Sc3C2Sb (P6_3/mmc); r2SCAN; average interband dielectric loss factor ε″ over the 800–2500 nm band: 12
Cu5Zn4 (I4/mmm); r2SCAN; average interband dielectric loss factor ε″ over the 800–2500 nm band: 6.4
GaIn3Sr2 (Cm); r2SCAN; average interband dielectric loss factor ε″ over the 800–2500 nm band: 28
Zr3BP (Cmcm); r2SCAN; average interband dielectric loss factor ε″ over the 800–2500 nm band: 23
Pt6ZrSc (P4/mmm); r2SCAN; average interband dielectric loss factor ε″ over the 800–2500 nm band: 18
Y4C2Te (R-3m); r²SCAN+rVV10; average interband dielectric loss factor ε″ over the 800–2500 nm band: 6.4
Sn4Zn2Li3 (P6_3/mmc); r2SCAN; average interband dielectric loss factor ε″ over the 800–2500 nm band: 19
Zr2Ir2Sn (P4/mbm); r2SCAN; average interband dielectric loss factor ε″ over the 800–2500 nm band: 55
YNi2Ga5 (Immm); r2SCAN; average interband dielectric loss factor ε″ over the 800–2500 nm band: 28
Pt8La3Sr (R3m); r2SCAN; average interband dielectric loss factor ε″ over the 800–2500 nm band: 39
AgY2Ge (Amm2); r2SCAN; average interband dielectric loss factor ε″ over the 800–2500 nm band: 23
Sc8AsP3Te3 (R-3m); r2SCAN; average interband dielectric loss factor ε″ over the 800–2500 nm band: 11
CaRuRhSi2 (I-4m2); r2SCAN; average interband dielectric loss factor ε″ over the 800–2500 nm band: 19
Zr3Y2Si4 (P2_1/c); r2SCAN; average interband dielectric loss factor ε″ over the 800–2500 nm band: 28
Rh5Ta2Ge (Pbam); r2SCAN; average interband dielectric loss factor ε″ over the 800–2500 nm band: 28
Zr2RhGa2 (P4/mbm); r2SCAN; average interband dielectric loss factor ε″ over the 800–2500 nm band: 28